Calculated properties

Task: estimate the RPBE result for the Zr_Ta defect in rock-salt CTa (remark: not checked against measurements).
Answer: relaxation volume 3.1 Å^3, rate of change of formation energy with (001) in-plane biaxial tensile strain -98 meV/% and strain derivative of the defect formation energy under uniaxial tension along [100] -42 meV/%

Task: estimate the hybrid DFT (HSE06) result for the N_O defect in m-HfO₂ (lowest-energy configuration for each charge state) (remark: not checked against measurements).
Answer: charge-state -1 relaxation volume, Fermi level pinned to the valence band edge 2.3 Å^3, charge-state -1 relaxation volume, Fermi level pinned to the conduction band edge 2.2 Å^3, dE_f/dε_∥ ((001) biaxial strain, tension positive, charge state -1, EF = E_VBM) -65 meV/% and rate of change of formation energy with axial tensile strain, stress applied along [100] only, charge -1, electron chemical potential at the valence band maximum -53 meV/%

Task: estimate the DD-r2SCAN result for the Oᵢ defect in MgO (lowest-energy configuration for each charge state) (remark: not checked against measurements).
Answer: charge-state +1 relaxation volume, Fermi level pinned to the valence band edge 13.1 Å^3 and charge-state +1 relaxation volume, Fermi level pinned to the conduction band edge 23.5 Å^3

Q: What does hybrid DFT (HSE06) give for the F_O-Fᵢ associate in low quartz (O₂Si) (lowest-energy configuration for each charge state) (remark: the pair may not be bound; not checked against measurements)?
A: The charge-state -2 relaxation volume, Fermi level pinned to the valence band edge is 21.7 Å^3, the charge-state -2 relaxation volume, Fermi level pinned to the conduction band edge is -11.9 Å^3, the dE_f/dε_∥ ((001) biaxial strain, tension positive, charge state -2, EF = E_VBM) is -83 meV/%, the strain sensitivity of the defect formation energy under [100] uniaxial tensile stress, signed minimum over orientations (q = -2, Fermi level at VBM) is -43 meV/% and the formation energy change per unit tensile strain under [100] uniaxial stress, highest value over orientations, q = -2, EF at the valence band maximum is -33 meV/%.

Q: What does DFT (r2SCAN) give for the Co_Ga defect in β-Ga₂O₃ (lowest-energy configuration for each charge state) (remark: not checked against measurements)?
A: The charge-state +1 relaxation volume, Fermi level pinned to the valence band edge is -4.8 Å^3 and the charge-state +1 relaxation volume, Fermi level pinned to the conduction band edge is 2.4 Å^3.

Task: estimate the DFT (r2SCAN) result for Ga on Si's site next to a vacancy of Si in 4H-SiC (P63mc) (in the lowest form on its migration path) (remark: a rival form or path lies close; the pair may not be bound; not checked against measurements).
Answer: charge-state -1 relaxation volume, Fermi level pinned to the valence band edge -4.6 Å^3 and charge-state -1 relaxation volume, Fermi level pinned to the conduction band edge -5.0 Å^3

Q: What does hybrid DFT (HSE06) give for the Si_Al-Va_Al associate in AlN (lowest-energy configuration for each charge state) (remark: not checked against measurements)?
A: The charge-state -2 relaxation volume, Fermi level pinned to the valence band edge is 1.9 Å^3, the charge-state -2 relaxation volume, Fermi level pinned to the conduction band edge is -12.1 Å^3, the dE_f/dε_∥ ((001) biaxial strain, tension positive, charge state -2, EF = E_VBM) is -312 meV/%, the strain sensitivity of the defect formation energy under [100] uniaxial tensile stress, signed minimum over orientations (q = -2, Fermi level at VBM) is -130 meV/% and the formation energy change per unit tensile strain under [100] uniaxial stress, highest value over orientations, q = -2, EF at the valence band maximum is -99 meV/%.

Q: What does hybrid DFT (HSE06) give for the S_O defect in monoclinic O₂Zr (P2₁/c, #14) (lowest-energy configuration for each charge state) (remark: not checked against measurements)?
A: The Ω_rel at q = 0 is 3.6 Å^3, the strain derivative of the formation energy in charge state 0 under tensile biaxial strain in the (001) plane is -280 meV/% and the strain coefficient of the formation energy for uniaxial stress along [100], tension positive, charge state q = 0 is -2 meV/%.

Q: What does hybrid DFT (HSE06) give for B on Si's site next to N on Si's site in diamond cubic Si (Fd-3m) (in its lowest form at each charge)?
A: The charge-state -1 relaxation volume, Fermi level pinned to the valence band edge is -31.2 Å^3, the charge-state -1 relaxation volume, Fermi level pinned to the conduction band edge is -28.3 Å^3, the dE_f/dε_∥ ((001) biaxial strain, tension positive, charge state -1, EF = E_VBM) is 240 meV/%, the strain sensitivity of the defect formation energy under [110] uniaxial tensile stress, signed minimum over orientations (q = -1, Fermi level at VBM) is 34 meV/% and the formation energy change per unit tensile strain under [110] uniaxial stress, highest value over orientations, q = -1, EF at the valence band maximum is 190 meV/%.

Task: estimate the HSEsol result for the Cr_Ga defect in GaN (lowest-energy configuration for each charge state) (remark: not checked against measurements).
Answer: charge-state +1 relaxation volume, Fermi level pinned to the valence band edge -0.7 Å^3, charge-state +1 relaxation volume, Fermi level pinned to the conduction band edge 5.2 Å^3, dE_f/dε_∥ ((001) biaxial strain, tension positive, charge state +1, EF = E_VBM) -24 meV/% and rate of change of formation energy with axial tensile strain, stress applied along [100] only, charge +1, electron chemical potential at the valence band maximum -8 meV/%

Task: estimate the hybrid DFT (HSE06) result for the Oᵢ-Oᵢ associate in beta-N₄Si₃ (lowest-energy configuration for each charge state) (remark: not checked against measurements).
Answer: Ω_rel at q = 0 12.7 Å^3, strain derivative of the formation energy in charge state 0 under tensile biaxial strain in the (001) plane -278 meV/%, lowest slope of formation energy vs. tensile strain among defect orientations, uniaxial stress along [100], charge 0 -120 meV/% and dE_f/dε for uniaxial stress ∥ [100] (ε > 0 in tension, q = 0, max. over orientations) -20 meV/%

Q: What does DFT (r2SCAN) give for the N_O-Va_O associate in hexagonal La₂O₃ (P-3m1, #164) (lowest-energy configuration for each charge state) (remark: not checked against measurements)?
A: The charge-state -1 relaxation volume, Fermi level pinned to the valence band edge is 9.3 Å^3, the charge-state -1 relaxation volume, Fermi level pinned to the conduction band edge is 9.0 Å^3, the dE_f/dε_∥ ((001) biaxial strain, tension positive, charge state -1, EF = E_VBM) is -149 meV/% and the rate of change of formation energy with axial tensile strain, stress applied along [100] only, charge -1, electron chemical potential at the valence band maximum is -28 meV/%.

Task: estimate the DFT (PBEsol) result for the Auᵢ defect in cubic In₂O₃ (in the energetically most favorable arrangement on its migration route) (remark: not checked against measurements).
Answer: charge-state +3 relaxation volume, Fermi level pinned to the valence band edge 21.1 Å^3 and charge-state +3 relaxation volume, Fermi level pinned to the conduction band edge 37.0 Å^3

Task: estimate the DFT (r2SCAN) result for W on Al's site in Al3Sc (Pm-3m).
Answer: relaxation volume V_rel calculated with a supercell of 216 lattice sites 2.2 Å^3, shortest defect–Al distance 2.79 Å and Q_Bader(W), defect atom -2.04 e

Task: estimate the DD-r2SCAN result for interstitial H next to interstitial H in zinc-blende InP (F-43m) (in its lowest form at each charge) (remark: the pair may not be bound).
Answer: charge-state +2 relaxation volume, Fermi level pinned to the valence band edge 28.6 Å^3, charge-state +2 relaxation volume, Fermi level pinned to the conduction band edge 56.7 Å^3, lower bound over defect orientations of the formation energy change per unit tensile biaxial strain in the (001) plane, charge +2, Fermi level at VBM -129 meV/%, largest (most positive) strain derivative of the formation energy among defect orientations, (001) biaxial tension, charge state +2, Fermi level at the valence band maximum -94 meV/%, strain sensitivity of the defect formation energy under [110] uniaxial tensile stress, signed minimum over orientations (q = +2, Fermi level at VBM) -84 meV/% and formation energy change per unit tensile strain under [110] uniaxial stress, highest value over orientations, q = +2, EF at the valence band maximum -38 meV/%

Q: What does hybrid DFT (HSE06) give for the Ga_Zn-Va_In associate in monoclinic GaInO₄Zn (P2/m, #10) (ordered-cation model, ground-state structure for each q) (remark: not checked against measurements)?
A: The charge-state -2 relaxation volume, Fermi level pinned to the valence band edge is -1.2 Å^3, the charge-state -2 relaxation volume, Fermi level pinned to the conduction band edge is -8.6 Å^3, the dE_f/dε_∥ ((001) biaxial strain, tension positive, charge state -2, EF = E_VBM) is 7 meV/% and the rate of change of formation energy with axial tensile strain, stress applied along [100] only, charge -2, electron chemical potential at the valence band maximum is 22 meV/%.